{"compound": "Sc₂BSi₂", "space_group": "I4/mmm, No. 139", "method": "DFT (PBE)", "E_f [eV per atom]": -0.08}
{"compound": "Sr₂ZrHfO₆", "space_group": "Amm2, No. 38", "method": "HSE06@PBE", "calculated band gap [eV]": 5.46}
{"compound": "MgTl₂C₂", "space_group": "P3̄m1, No. 164", "method": "DFT (PBE)", "DOS near EF (about ±0.2 eV) [states/eV per atom]": 0.377}
{"compound": "AgLi2F3", "space_group": "Immm", "system": "at 4.5 GPa", "method": "DFT (PBEsol)", "lattice parameter a [Å]": 2.843, "unit-cell edge length b [Å]": 4.586, "c lattice constant [Å]": 9.345, "theoretical density [g/cm3]": 4.872, "mean NN distance [Å]": 1.967, "Ag-site bond length averaged over the 6 nearest neighbours [Å]": 2.367}